DFT results

Crystal, Space group, System, Functional, Remark, Result
C vacancy near the interface of SiO2 on 4H-SiC(11-20), -, "2.2 Å into the 4H-SiC from interface 2, at a site bonded to 4 Si, Fermi level at the VBM of 4H-SiC, against graphite", HISS, one site in one model; the defect moves or rebonds away from this site; a charge may be bound only by the small cell; not checked against measurements, "formation energy, charge state -1 6.17 eV"
alpha-quartz SiO2, P3221, "vacancy of O next to a vacancy of Si, net spin 0 μB at charge +2 and 1 μB at charge +1, in a metastable form at charge +2", DD-r²SCAN, a lower electronic state was found; it has rearranged away from the named sites; one charge is never the lowest (negative U); an unsure charge correction; one vibration describes it poorly; such values missed their lab check, "dimensionless Huang–Rhys coupling constant S for the defect relaxing in charge state +2 from its charge +1 geometry 85; effective phonon energy at charge +2, +2/+1 configuration coordinate 48 meV; dimensionless Huang–Rhys coupling constant S for the defect relaxing in charge state +1 from its charge +2 geometry 110; effective phonon energy at charge +1, +2/+1 configuration coordinate 36 meV"
diamond cubic Si, -, "point defect Ni_Si, zero net charge", DFT-r2SCAN, "rough, as its electronic state depends on the k-points; rough, as an atom is too loosely held to be harmonic", stretching force constant between nickel and each of its 2 nearest silicon atoms 7.9 eV/Å²; Ni–Si stretching force constant for the 3rd to 4th nearest Si atoms 5.7 eV/Å²
amorphous InGaZnO4 generated with a cooling rate of 3 K/ps, -, metal atom (of those within 4 Å) whose 1s level changes most at interstitial H (charge +1), LAK ΔSCF on r²SCAN geometries, "not checked against measurements; a learned potential made the glass; without the cell's charged background, about 0.2 eV higher per unit of positive charge; some sites include a lasting rearrangement of the glass", "average In 3d binding energy shift of the 7 In atoms coordinated by 5 O, with respect to the In average in the defect-free film 0.41 eV; average In 3d binding energy shift of the 8 In atoms coordinated by 6 O, with respect to the In average in the defect-free film 0.11 eV"
Ru(0001) (clean surface), -, "reacted HCl (split into Cl (on Ru) and H (on Ru)), adsorbed at a surface density of 0.99 × 10¹⁴ per cm²", r²SCAN on r²SCAN+rVV10 geometries, other products may be lower, WF after adsorption 4.99 eV
gaseous CrO2(OH)2⁺, -, "doublet, cation of: dihydroxodioxochromium", ωB97X-D3(BJ), -, max. Hirshfeld spin on one terminal O atom at the central Cr 0.95; Hirshfeld spin population on each OH ligand 0.00
HfNiAl, P-62m, r²SCAN geometry, r²SCAN+SOC, -, "resistivity–mean free path product for transport along a, constant-λ approximation 96.4 ×10⁻¹⁶ Ω m²; (ρ₀λ)_c, constant mean free path 8.83 ×10⁻¹⁶ Ω m²; resistivity × mean free path (constant MFP, based on direction-averaged conductivity) 22.4 ×10⁻¹⁶ Ω m²"
the gas-phase dissociative ionization e⁻ + GeCl2(NMe3) → GeCl(NMe3)⁺ + Cl + 2 e⁻, -, -, B2GP-PLYP-D3(BJ)//ωB97X-D3(BJ), not checked against measurements, thermodynamic threshold energy at 0 K 10.07 eV
gas-phase dissociative electron attachment e⁻ + C6HF5 → C6HF4⁻ (SMILES Fc1[c]cc(F)c(F)c1F) + F, -, parent molecule: pentafluorobenzene, ωB97M-V//ωB97X-D3(BJ), not checked against measurements, thermodynamic threshold energy at 0 K 2.85 eV
the reaction Co(acac)* → Co* + acac* on Si-terminated CoSi2(111), -, acac: acetylacetonate, RPBE//rev-vdW-DF2, "the barrier may be too low, as DFT didn't follow the whole path", transition-state energy relative to the adsorbed reactant 0.36 eV
amorphous HfO2 with 6.7 OH per nm², -, "reaction [C4H9S]* + MoO2Cl2 → Cl* + [C4H9S]MoO2Cl at a full inhibitor layer of butanethiol (bound by BuSH + OH* → C4H9S* + H2O; 3.3 per nm²), 1.19 nm² cell", r²SCAN+rVV10, "not checked against measurements; from a constrained structure, not a true saddle; one patch of a glass that a learned potential made; the constraint may raise the top; the products lie above the transition state", apparent barrier (transition state vs. separated reactants) -0.71 eV
an isolated pair of neutral Si and V atoms, -, "lowest electronic state found, head-on collision, by centre-of-mass energy", scalar-relativistic r²SCAN, not checked against measurements; r2SCAN's free V atom has a configuration that isn't the lowest in CCSD(T), apsis of the collision at 1 eV 1.673 Å; apsis of the collision at 3 eV 1.576 Å; apsis of the collision at 10 eV 1.389 Å; apsis of the collision at 30 eV 1.161 Å; apsis of the collision at 100 eV 0.915 Å